[LDA] bcc elemental iron (space group Im-3m, No. 229): net moment = 2.15 μB per atom [observed: saturation moment per atom 2.216 μB (α, bcc)]